With HSE06, we obtain for Tc_Ti in rutile titanium(IV) oxide in P42/mnm (charge -2, spin 3/2, about Cs symmetry, nucleus: Ti with 6 O at 2.00 to 2.03 Å, 3.58 Å from the atom with the most spin) (remark: not checked against measurements; this charge is never the stable one) a nuclear quadrupole coupling constant C_Q of ⁴⁷Ti of 35.5 MHz and a quadrupolar asymmetry parameter η_Q of 0.11.